NiAg2Zn5 (No. 139), neutral Ni vacancy (V_Ni), 32 atoms/cell by r2SCAN+rVV10 -> electronic density of states near the Fermi level (within about 0.4 eV) 0.255 states/eV per atom
V7Al (No. 166), Al-site Ge (Ge_Al), sublattice concentration 1/4 by vdW-DF3-opt1 -> electronic density of states near the Fermi level (within about 0.4 eV) 1.324 states/eV per atom
Hf2Ti3Ge4 (No. 14) by r²SCAN -> electronic density of states near the Fermi level (within about 0.4 eV) 0.572 states/eV per atom
Co2ZrSi2 (I4/mmm), Au substituting for Co, 1 in 10 by v2-sregTM -> electronic density of states near the Fermi level (within about 0.4 eV) 0.579 states/eV per atom
AgSn5 (No. 69), neutral Sn vacancy (V_Sn) (10-fold site), 24 atoms/cell by DFT-LDA -> electronic density of states near the Fermi level (within about 0.4 eV) 0.473 states/eV per atom
Pt7NiSi8 (No. 6) by vdW-DF-C09 -> electronic density of states near the Fermi level (within about 0.4 eV) 0.263 states/eV per atom
Ag3Zn4Al2 (No. 12), neutral Ag vacancy (V_Ag) (next to 2 Ag, 3 Al and 7 Zn), 36 atoms/cell by r2SCAN+D4 -> electronic density of states near the Fermi level (within about 0.4 eV) 0.295 states/eV per atom
PdAl (No. 198), Al-site Nb (Nb_Al), sublattice concentration 1/16 by GGA-PBEsol -> electronic density of states near the Fermi level (within about 0.4 eV) 0.219 states/eV per atom
Nb2MoZn (No. 123) by HSE -> electronic density of states near the Fermi level (within about 0.4 eV) 0.402 states/eV per atom
Co6Al5Ga3 (No. 6) by r²SCAN -> electronic density of states near the Fermi level (within about 0.4 eV) 0.667 states/eV per atom
Ta4Se3S5 (No. 8) by r2SCAN+D3(BJ) -> electronic density of states near the Fermi level (within about 0.4 eV) 0.473 states/eV per atom
CaLa2InO (No. 123), neutral antisite In on the La sublattice (In_La), 30 atoms/cell by TM -> electronic density of states near the Fermi level (within about 0.4 eV) 0.598 states/eV per atom